DFT results

In on Hf's site in HfO2 (space group Pca21) (charge 0, spin 1/2, about C1 symmetry, nucleus: O with 3 Hf at 2.10 to 2.22 Å and 1 O at 2.32 Å, 2.32 Å from the atom with the most spin) was studied in r2SCAN on HSE06 geometries (remark: a lower, rearranged state exists; the electron may be partly the host's own; in a test radical the isotropic part was over 25% off the all-electron value), where its ¹⁷O isotropic hyperfine coupling constant equals -66.3 MHz and its ¹⁷O anisotropic hfi parameter (A∥ − a)/2 equals -62.8 MHz.